First-principles data

1. clean Cu(111), (cyclopentadienyl)tris(dimethylamido)hafnium adsorbed on a full inhibitor layer of pyrrole (bound by pyrrole → C4H4N* + ½ H2; 4.0 per nm²), less one molecule per cell,, 1.48 nm² cell: transition-state theory on rev-vdW-DF2//r²SCAN+rVV10 (remark: not checked against measurements; with estimated vibrations) Arrhenius activation energy E_a,des for desorption of the intact molecule, T = 250 °C 0.84 eV, log10 of the first-order rate constant for molecular desorption in s⁻¹ at 150 °C 9.1, log10 of the first-order rate constant for molecular desorption in s⁻¹ at 250 °C 11.0, log10 of the first-order rate constant for molecular desorption in s⁻¹ at 350 °C 12.3
2. a-Si3N4 with an areal density of 4.3 per nm² for NH2 and 4.3 per nm² for NH, (3-aminopropyl)triethoxysilane adsorbed, 1.16 nm² cell: transition-state theory on rev-vdW-DF2//r²SCAN+rVV10 (remark: not checked against measurements; crowded by its periodic images; one patch of a glass that a learned potential made; the slab has a lower form) Arrhenius activation energy E_a,des for desorption of the intact molecule, T = 250 °C 1.13 eV, log10 of the first-order rate constant for molecular desorption in s⁻¹ at 150 °C 7.2, log10 of the first-order rate constant for molecular desorption in s⁻¹ at 250 °C 9.8, log10 of the first-order rate constant for molecular desorption in s⁻¹ at 350 °C 11.5, log10 of the first-order rate constant for molecular desorption in s⁻¹ at 450 °C 12.8
3. amorphous MoO3 with 4.1 OH per nm² (a model of molybdenum's native oxide), ethanol adsorbed, 1.46 nm² cell: transition-state theory on HSE06-D3(BJ)//r²SCAN+rVV10 (remark: not checked against measurements; one patch of a glass that a learned potential made) Arrhenius activation energy E_a,des for desorption of the intact molecule, T = 250 °C 0.96 eV, log10 of the first-order rate constant for molecular desorption in s⁻¹ at 150 °C 5.6, log10 of the first-order rate constant for molecular desorption in s⁻¹ at 250 °C 7.8, log10 of the first-order rate constant for molecular desorption in s⁻¹ at 350 °C 9.3, log10 of the first-order rate constant for molecular desorption in s⁻¹ at 450 °C 10.4
4. bare W(110), WCl5 adsorbed on a full inhibitor layer of (dimethylamino)trimethylsilane (bound by SiMe3(NMe2) → SiC5H14N* + ½ H2; 2.0 per nm²), 1.48 nm² cell: transition-state theory on r²SCAN+rVV10 (remark: not checked against measurements; the inhibitors move aside, over an unknown barrier; with estimated vibrations) Arrhenius activation energy E_a,des for desorption of the intact molecule, T = 400 °C 4.95 eV, log10 of the pre-exponential factor for molecular desorption in s⁻¹ at 400 °C 17.6, log10 of the first-order rate constant for molecular desorption in s⁻¹ at 250 °C -30.2, log10 of the first-order rate constant for molecular desorption in s⁻¹ at 400 °C -19.5, log10 of the first-order rate constant for molecular desorption in s⁻¹ at 550 °C -12.8
5. clean Mo(110), bis(ethylbenzene)molybdenum adsorbed on a full inhibitor layer of acetylacetone (enol) (bound by Hacac → C5H7O2* + ½ H2; 3.3 per nm²), 1.54 nm² cell: transition-state theory on optB88-vdW//r²SCAN+rVV10 (remark: not checked against measurements; with estimated vibrations) Arrhenius activation energy E_a,des for desorption of the intact molecule, T = 250 °C 0.82 eV, log10 of the first-order rate constant for molecular desorption in s⁻¹ at 150 °C 8.7, log10 of the first-order rate constant for molecular desorption in s⁻¹ at 250 °C 10.6, log10 of the first-order rate constant for molecular desorption in s⁻¹ at 350 °C 11.8
6. methylated amorphous SiO2 with 2.8 × 10¹⁴ Si-CH3/cm² and 1.4 × 10¹⁴ OH/cm² (SiOCH model), tricarbonyl(trimethylenemethane)ruthenium adsorbed on a full inhibitor layer of bis(dimethylamino)dimethylsilane (bound by SiMe2(NMe2)2 + H* → SiC4H12N* + C2H7N; 0.7 per nm²), 1.45 nm² cell: transition-state theory on ωB97M-V//r²SCAN+rVV10 (remark: not checked against measurements; one patch of a glass that a learned potential made; the slab may have a lower form; with estimated vibrations) Arrhenius activation energy E_a,des for desorption of the intact molecule, T = 250 °C 0.51 eV, log10 of the first-order rate constant for molecular desorption in s⁻¹ at 150 °C 11.4, log10 of the first-order rate constant for molecular desorption in s⁻¹ at 250 °C 12.6
7. clean Ru(0001), trihydrido(trimethylamine)aluminium adsorbed on a full inhibitor layer of aniline (bound by aniline → C6H6N* + ½ H2; 1.9 per nm²), less one molecule per cell,, 1.57 nm² cell: transition-state theory on rev-vdW-DF2//r²SCAN+rVV10 (remark: not checked against measurements; with estimated vibrations) Arrhenius activation energy E_a,des for desorption of the intact molecule, T = 250 °C 3.70 eV, log10 of the first-order rate constant for molecular desorption in s⁻¹ at 150 °C -27.1, log10 of the first-order rate constant for molecular desorption in s⁻¹ at 250 °C -18.7, log10 of the first-order rate constant for molecular desorption in s⁻¹ at 350 °C -13.0
8. bare amorphous Al2O3 surface, aniline adsorbed, 1.11 nm² cell: transition-state theory on ωB97M-V//r²SCAN+rVV10 (remark: not checked against measurements; one patch of a glass that a learned potential made) Arrhenius activation energy E_a,des for desorption of the intact molecule, T = 250 °C 1.74 eV, log10 of the first-order rate constant for molecular desorption in s⁻¹ at 150 °C -2.8, log10 of the first-order rate constant for molecular desorption in s⁻¹ at 250 °C 1.2, log10 of the first-order rate constant for molecular desorption in s⁻¹ at 350 °C 3.9, log10 of the first-order rate constant for molecular desorption in s⁻¹ at 450 °C 5.8
9. bare TiN(100) surface, aniline adsorbed, 1.16 nm² cell: transition-state theory on optB88-vdW//r²SCAN+rVV10 (remark: not checked against measurements) Arrhenius activation energy E_a,des for desorption of the intact molecule, T = 250 °C 1.21 eV, log10 of the first-order rate constant for molecular desorption in s⁻¹ at 150 °C 3.2, log10 of the first-order rate constant for molecular desorption in s⁻¹ at 250 °C 6.0, log10 of the first-order rate constant for molecular desorption in s⁻¹ at 350 °C 7.9, log10 of the first-order rate constant for molecular desorption in s⁻¹ at 450 °C 9.2
10. a-HfO2 with a surface OH coverage of 6.7 per nm², (cyclopentadienyl)trimethoxohafnium adsorbed, 1.19 nm² cell: transition-state theory on HSE06-D3(BJ)//r²SCAN+rVV10 (remark: not checked against measurements; one patch of a glass that a learned potential made) Arrhenius activation energy E_a,des for desorption of the intact molecule, T = 250 °C 2.66 eV, log10 of the first-order rate constant for molecular desorption in s⁻¹ at 150 °C -6.9, log10 of the first-order rate constant for molecular desorption in s⁻¹ at 250 °C -0.8, log10 of the first-order rate constant for molecular desorption in s⁻¹ at 350 °C 3.3, log10 of the first-order rate constant for molecular desorption in s⁻¹ at 450 °C 6.2
11. amorphous Ta2O5 with 4.7 OH per nm², MoCl5 adsorbed on a full inhibitor layer of acetylacetone (enol) (bound by Hacac + OH* → C5H7O2* + H2O; 3.1 per nm²), less one molecule per cell,, 1.27 nm² cell: transition-state theory on optB88-vdW//r²SCAN+rVV10 (remark: not checked against measurements; one patch of a glass that a learned potential made; the slab has a lower form; with estimated vibrations) Arrhenius activation energy E_a,des for desorption of the intact molecule, T = 400 °C 1.52 eV, log10 of the first-order rate constant for molecular desorption in s⁻¹ at 250 °C 2.6, log10 of the first-order rate constant for molecular desorption in s⁻¹ at 400 °C 5.9, log10 of the first-order rate constant for molecular desorption in s⁻¹ at 550 °C 8.0
12. amorphous TiO2 with 4.1 OH per nm², tricarbonyl(trimethylenemethane)ruthenium adsorbed on a full inhibitor layer of 3-hexyne (bound by hexyne + H* → C6H11*; 2.7 per nm²), less one molecule per cell,, 1.46 nm² cell: transition-state theory on ωB97M-V//r²SCAN+rVV10 (remark: not checked against measurements; one patch of a glass that a learned potential made; with estimated vibrations) Arrhenius activation energy E_a,des for desorption of the intact molecule, T = 250 °C 0.67 eV, log10 of the first-order rate constant for molecular desorption in s⁻¹ at 150 °C 9.6, log10 of the first-order rate constant for molecular desorption in s⁻¹ at 250 °C 11.1, log10 of the first-order rate constant for molecular desorption in s⁻¹ at 350 °C 12.1
13. (0001) surface of wurtzite CoO bearing 5.7 bridging OH groups per square nanometre, representing cobalt native oxide, MoCl5 adsorbed on a full inhibitor layer of butanethiol (bound by BuSH + OH* → C4H9S* + H2O; 5.7 per nm²), less one molecule per cell,, 1.40 nm² cell: transition-state theory on rev-vdW-DF2//r²SCAN+rVV10 (remark: not checked against measurements; it binds more strongly between the inhibitors; its electronic state is in doubt; rates may be too high at low temperature; the adsorbed precursor has a lower state, perhaps behind a barrier; the adsorbed precursor is ionized, so this holds only at about one per cell; this method nearly closes the oxide's gap; with estimated vibrations) Arrhenius activation energy E_a,des for desorption of the intact molecule, T = 400 °C 0.81 eV, log10 of the first-order rate constant for molecular desorption in s⁻¹ at 250 °C 8.5, log10 of the first-order rate constant for molecular desorption in s⁻¹ at 400 °C 10.3, log10 of the first-order rate constant for molecular desorption in s⁻¹ at 550 °C 11.4